[PBEsol ΔSCF on r2SCAN+rVV10 geometries] clean (1-102)-oriented α-Al2O3 surface, surface Al atom (bonded to 5 O, and to N of the adsorbate; 0.2 Å below the adsorbate-free surface's top heavy atom) beside intact adsorbed aniline, coverage 0.82 per nm² (remark: its calibration, in a metal, may not carry over): EB(Al 2p3/2) (adsorbate-free surface E_vac = 0, calibrated to one experimental line) = 78.93 eV
[DFT (PBEsol)] diffusion of the pair of substitutional S and a vacancy on Al sites along the Σ5 (310)[001] symmetric tilt grain boundary in CsCl-type IrAl (remark: not checked against measurements): point-defect segregation energy from bulk IrAl (negative if exothermic) = -2.01 eV
[r2SCAN with semicore states] indium zinc oxide (amorphous, 2 In per 1 Zn), O atom (bonded to 3 In and 1 Zn at 1.94 to 2.23 Å), defect-free, quenched sample 5 (remark: such values missed their lab check; a learned potential made the glass): ¹⁷O C_Q = -1.52 MHz
[r2SCAN+rVV10] otherwise H-covered InN(0001), reaction SiH2Cl2(g) + NH2* → NH(SiH2Cl)* + HCl(g) (exchange with a surface group; the two bonds swap partners) at a surface In atom, H on three top atoms in four, a neighbouring In bears H, 1.30 nm² cell (remark: not checked against measurements; a higher saddle may lie on the way; the saddle may be that of another motion; the surface rearranged as it relaxed): forward barrier from an intermediate state = 2.03 eV, relative energy of the transition state (zero = separated reactants) = -0.10 eV, backward barrier from an intermediate = 2.00 eV, ΔE‡_overall, largest rise from any state to a subsequent one, desorption step included = 2.16 eV
[HSE06 on r2SCAN geometries] amorphous mixed oxide of indium, gallium and zinc in the atomic proportions 3:1:2, O atom (bonded to 2 In and 2 Ga; 3.00 Å from the defect) at an O vacancy (charge 0; the missing O was bonded to 3 In and 1 Ga; nearest metals In at 1.5 Å, Ga at 1.8 Å, In at 2.3 Å, In at 2.4 Å and Zn at 3.0 Å) (remark: such values missed their lab check; a learned potential made the glass; it may ionize in a larger cell): ¹⁷O C_Q = -3.00 MHz
[DFT (PBEsol)] single Hf adatom at a type-A step edge (square microfacet) of Pd(111) (remark: the adatom is metastable, as it's lower once it enters or rearranges the surface): energy change for attachment to the step from the lower terrace, relative to the terrace site = -1.440 eV
[r2SCAN+rVV10] otherwise H-covered Si(001)-2×1, reaction GeCl3* + H* → GeCl2* + HCl(g) (elimination from an adsorbed fragment; the group's Cl leaves with the other site's H) at neighbouring atoms of two dimers in one row (Ge-GeCl3 and Ge-H), 2.36 nm² cell (remark: the path's product lies well above the lowest): zero-point correction to the reaction energy to the separated products = -0.07 eV
[DFT (r2SCAN)] amorphous In-Zn oxide (In:Zn = 1:2), Zn atom (bonded to 4 O and 1 H; to 4 O without the defect; 1.79 Å from the defect) at interstitial H (charge -1; as H on metal; nearest metals Zn at 1.6 Å, Zn at 1.8 Å, Zn at 2.5 Å, In at 2.9 Å and Zn at 3.3 Å) (remark: not checked against measurements; a learned potential made the glass; usually not the lowest form at this charge; without the cell's charged background, about 0.2 eV higher per unit of positive charge; with the core hole its sign may differ): initial-state contribution to the Zn 1s binding energy shift from the average over Zn atoms in the defect-free film = 0.01 eV, defect-induced initial-state shift in the Zn 1s binding energy of the same atom = -0.03 eV
[DFT (r2SCAN)] W diffusion along the Σ11 [1-10] symmetric tilt boundary with a (113) boundary plane in fcc Rh (remark: this method missed its lab check): Em of the W–vacancy complex on Rh sites, ∥ [1-10] = 1.15 eV, Em of the W–vacancy complex on Rh sites, ∥ [33-2] = 2.13 eV
[r2SCAN+rVV10] α-cristobalite SiO2(101) with a single-silanol density of 4.9 nm⁻², band of the O-H stretch of weakly hydrogen-bonded OH bonded to Si (the higher in wavenumber of 2 such; 2 modes per cell) at the reacting site before the step O-H* + SiH3(NiPr2) → O-SiH3* + HNiPr2, 1.6 nm² cell (remark: such values missed their lab check in r2SCAN+rVV10): mean harmonic wavenumber weighted by IR intensity = 3773 cm⁻¹, harmonic vibrational frequency upon H-to-D isotopic substitution = 2747 cm⁻¹
[ωB97X-D3(BJ)] gaseous Pt(CH3O)2(CH3)Cp: electric dipole magnitude = 4.81 D
[hybrid DFT (HSE06)] F-containing As vacancy near the interface of Al2O3 on an In-terminated InAs(001) surface, 2.0 Å into the InAs from interface 1, the upper cation-terminated (001) face of InAs against Al2O3 (remark: one site in one model; includes a wider rearrangement of the stack; the defect moves or rebonds away from this site; its depth differs with its charge; not checked against measurements): defect passivation energy with a reservoir of F2 molecules and a mid-gap Fermi level in InAs (negative for an exothermic reaction) = -3.27 eV, passivation energy E_pass (HF in, 1/2 H2 out, negative = exothermic) at midgap Fermi level of InAs = -0.37 eV